According to HSE, the point defect Mn_{i} in C (carbon) (Fd-3m) (remark: a lower state may be missing; a charge may not be stable; this method missed its lab check) has a lowest stable charge state of -2 e. At the HSE06-D3(BJ)//r2SCAN+rVV10 level, the etch step (*Ge)2GeBr2 + HBr(g) → (*Ge)GeBr3 + *GeH (HBr breaking the Ge-Ge back bond; once the site has reacted with 1 Br2) on Br-Ge(100) surface (2×1, 1 Br on each dimer atom) (lateral cell size: 1.28 nm²) (remark: r2SCAN+rVV10 missed its lab check on barriers; includes the strain of a crowded layer; one ligand starts as a bridge to another atom; other bonds change too) shows an activation energy from the adsorbed state of 2.16 eV, a TS energy relative to isolated reactants of 1.93 eV and an activation energy of the reverse reaction of 0.37 eV. According to harmonic transition-state theory on rev-vdW-DF2, the decomposition step of surface-bound cyclic CH2CH2CH2CH2CH to cyclic CH2CH2CH2CHCH plus adsorbed H on Mo(111) (remark: this method missed its lab check on barriers) has a log10(k_1/s⁻¹), forward step, T = 200 °C of 11.1, a log10(k_1/s⁻¹), forward step, T = 300 °C of 11.5, a log10(k_1/s⁻¹), forward step, T = 400 °C of 11.7 and a log₁₀(k_−1/s⁻¹), reverse step, per site with θ = 1 for each reacting adsorbate, T = 300 °C of 5.6. According to B2GP-PLYP-D3(BJ)//ωB97X-D3(BJ), the gas-phase dissociation BCl3(OMe2) → BCl3 + Me2O (remark: not checked against measurements) has a bond cleavage energy at 0 K of 0.52 eV. According to r2SCAN+rVV10, an unsupported (010) nanosheet comprising 6 cationic layers of m-Hf0.5Zr0.5O2 (P21/c) (alternating Hf/Zr layers, 1 substitution(s) of 2 F for one O per 27 Å² cell on each side) (remark: the same calculation in HSE06 missed its lab check; the k-mesh can miss a band edge) has a bulk-referenced ionization potential on the side with the higher vacuum level of 8.28 eV and a bulk-referenced IP of the surface with the lower vacuum energy of 8.01 eV. According to B2GP-PLYP-D3(BJ)//ωB97X-D3(BJ), the gas-phase dissociation MoCl5(NHMe) → MoCl5 + NHMe (remark: not checked against measurements) has a bond cleavage energy at 0 K of 1.90 eV. At the GGA-PBEsol level, wurtzite AlN with 8.33% Zn and 8.33% Si on the cation sublattice ((0001) film, biaxial strain ε = -3%, one Al40Zn4Si4N48 quasirandom cell, lowest-lying unconstrained +P to −P path found, 48 f.u.) (remark: not checked against measurements) shows a polarization reversal barrier of 95.8 meV per formula unit. According to scalar-relativistic r2SCAN, a pair of neutral Ni and Br atoms in vacuum (lowest electronic state identified) has an energy of the second-lowest electron configuration found relative to the lowest at r = 1.5 Å of 0.71 eV, an energy of the second-lowest electron configuration found relative to the lowest at r = 1.6 Å of 0.43 eV, an energy of the second-lowest electron configuration found relative to the lowest at r = 1.8 Å of 0.11 eV and an energy of the second-lowest electron configuration found relative to the lowest at r = 2 Å of 0.02 eV. At the r²SCAN level, an O atom (neighbours Zn at 1.94 Å (which has 4 O), Zn at 2.00 Å (5 O), Zn at 2.01 Å (5 O), In at 2.13 Å (5 O); 3.88 Å from the defect) at interstitial H (charge -1; as H on metal; nearest metals In at 1.7 Å, In at 2.1 Å, Zn at 2.9 Å, Ga at 3.0 Å and In at 3.1 Å) in non-crystalline In–Ga–Zn oxide with [In]:[Ga]:[Zn] = 4:2:3 (remark: not checked against measurements; a learned potential made the glass; usually not the lowest form at this charge; without the cell's charged background, about 0.2 eV higher per unit of positive charge; with the core hole its sign may differ) shows an initial-state chemical shift of the O 1s binding energy from its mean in the defect-free film of -0.72 eV and an O 1s binding energy shift in the initial-state approximation, relative to the same atom without the defect of -0.79 eV. According to r²SCAN, the point defect Nb_{Al} in Al3Sc (scandium trialuminide) (Pm-3m) has a point-defect relaxation volume from a 216-site supercell calculation of 7.7 Å^3, a distance from the point-defect atom to the closest aluminum atom of 2.83 angstrom and a Bader net charge of the niobium atom forming the defect of -0.39 e. According to scalar-relativistic CCSD(T), a pair of neutral Ir and Pt atoms in vacuum (lowest electronic state found, relative to the separated-atom limit) (remark: not checked against measurements; lacks spin-orbit coupling, which matters here) has a pair potential V(r) at r = 1.1 Å of 195.1 eV, a pair potential V(r) at r = 1.2 Å of 120.1 eV, a pair potential V(r) at r = 1.3 Å of 73.95 eV, a pair potential V(r) at r = 1.4 Å of 45.16 eV, a pair potential V(r) at r = 1.5 Å of 26.73 eV and a pair potential V(r) at r = 1.6 Å of 15.12 eV. At the PBEsol + Boltzmann transport level, fcc rhodium (100) surface with one adsorbed chlorine atom per cell (surface area per cell: 116 Å²) (remark: the same calculation in r2SCAN missed its lab check) shows a fraction of drift momentum lost in surface scattering, 1 - p (0 if specular) of 0.532, a (ρ − ρ_bulk)·d per surface of a thick film of 3.57 μΩ cm nm, an effective diffuse-scattering area per defect of 17.5 Å² and a defect contribution to resistivity times film thickness, relative to the clean surface and normalized to 1 defect/nm² of 1.17 μΩ cm nm. According to HSE06-D3(BJ)//r2SCAN+rVV10, the etch step (*O)SiF3 + H2S(g) → *OH + SiF3(SH)(g) (H2S breaking the last Si-O back bond; once the site has reacted with 2 HF) on amorphous SiO2 with 4.1 OH per nm² (at the Si that starts bonded to F at 1.56, F at 1.57, F at 1.57 and O at 1.60 Å, whose 1.60 Å bond breaks, 1.45 nm² cell) (remark: r2SCAN+rVV10 missed its lab check on barriers; one patch of a glass that a learned potential made; one site of one small amorphous model; the surface is metastable, as it has a lower form) has an activation energy from the adsorbed state of 1.57 eV, a TS energy relative to isolated reactants of 1.12 eV and an activation energy of the reverse reaction starting from the adsorbed products of 0.76 eV. According to r²SCAN, a Ga atom (with a share of the trapped electrons; neighbours O at 1.90, 1.92 and 1.95 Å; nearest metal Zn at 2.55 Å; 1.58 Å from the defect) at an O vacancy (charge 0; the missing O was bonded to 1 Ga and 2 Zn; nearest metals Ga at 1.6 Å, Zn at 1.7 Å, Zn at 2.1 Å, Zn at 2.9 Å and Ga at 3.0 Å) in reduced-density amorphous InGaZnO4 (ρ = 5.24 g cm⁻³) (remark: a learned potential made the glass; includes a lasting rearrangement of the glass) has a gain ΔN_s in sphere-integrated s-state occupation, referenced to the same atom in the defect-free system of 0.10. At the rev-vdW-DF2 level, AlMe3 adsorbed on bare TiN(111), ending in Ti (intact molecule, surface coverage 1.08 nm^-2) (remark: the same calculation in r2SCAN+rVV10 missed its lab check; may include a change of the slab's magnetic state; counts from the monomer, though the vapour can be largely dimers; at best metastable, as a reacted form is lower in r2SCAN+rVV10) shows an adsorbate binding energy E_b (more negative = stronger binding) of -2.98 eV. At the BEEF-vdW on rescaled rev-vdW-DF2 geometries level, copper substituting for a single rhodium atom 0.5 Å beneath the silicon-terminated (011) surface of RhSi in the MnP structure (crystal axes b, a, c in order of increasing length) (remark: the same calculation in rev-vdW-DF2 missed its lab check on pure metals) shows an E_f(Cu_Rh) with respect to solid Cu and Rh of 1.27 eV and an energy of the impurity at this site relative to the same kind of site 3.3 Å deep (negative means more stable here) of -0.26 eV. According to LDA, wurtzite AlN with Ca on 8.33% of the cation sites and Si on 8.33% of the cation sites ((0001) film at -3% biaxial strain, one quasi-random Al40Ca4Si4N48 cell, lowest unconstrained path found for polarization reversal in 48 formula units) (remark: not checked against measurements) has a polarization reversal barrier of 91.5 meV per formula unit. According to r²SCAN, a near-interface oxygen vacancy at SiO2/4H-SiC(1-100) (interface 2, depth 3.2 Å into a-SiO2, 2 silicon neighbors) (remark: one site in one model; shallow levels aren't counted) has a most stable charge state from the VBM to the CBM of 4H-SiC of 0.00 e. At the r²SCAN level, wurtzite AlN with In on 16.7% of the cation sites, with the dopants filling adjacent basal planes in turn (stress-free, Al40In8N48 cell) (remark: not checked against measurements) shows a unit-cell dimension a of 3.174 angstrom and a c of 5.137 angstrom. At the r2SCAN+rVV10 level, one Ar atom in amorphous SiOCN with 11% H (modelled as Si40O40N18C10H14) (at one cell's bottleneck, in a ring of 9 Si, 2 C, 4 N and 3 O atoms, centred 1.92 Å from the nearest atom of the undisturbed glass, closest contact Ar to H 2.41 Å, at the transition state) (remark: the glass is a bond-switching model) shows a maximum guest harmonic frequency in the frozen-host approximation of 240 cm-1 and a 2nd highest harmonic frequency of the guest (host atoms fixed) of 160 cm-1. At the ωB97X-D3(BJ) level, gaseous Mo(NtBu)2H2⁺ (doublet, cation of: bis(tert-butylimido)dihydridomolybdenum) shows a centre-to-ligand Mo–N distance of 1.725 angstrom, a centre-to-ligand Mo–H distance of 1.711 angstrom, a bond angle ∠(H–Mo–H) of 131 °, a smallest H–Mo–N valence angle of 105 °, a maximum H–Mo–N valence angle of 106 ° and a bond angle ∠(N–Mo–N) of 100 °. At the LDA level, an anatase cell of 8 TiO2 units with 2 Al and 2 Sb occupying Ti positions (lowest-energy configuration found, relaxed to zero stress, space group C2/m, parent anatase axes with a ≤ b) (remark: the same calculation in PBEsol on the r2SCAN+rVV10 structure missed its lab check) shows an optical dielectric constant along the a axis of 5.21, an ε_∞ (E ∥ b) of 5.10 and an ε_∞ along c of 4.86. According to ωB97M-V//ωB97X-D3(BJ), gaseous WF5Cl (name: chloropentafluorotungsten) (remark: not checked against measurements) has an IE_v of 12.90 eV, a first adiabatic ionization energy of 11.61 eV, a vertical electron affinity (VEA) of 3.17 eV, an EA (adiabatic) of 3.57 eV and an anion VDE of 4.04 eV. According to optB88-vdW//rev-vdW-DF2, surface-bound AlH(CH3) on aluminum-terminated θ-CuAl2(001) (remark: the same calculation in rev-vdW-DF2 missed its lab check) has an E_f relative to Al(s) and CH4(g) of -0.22 eV.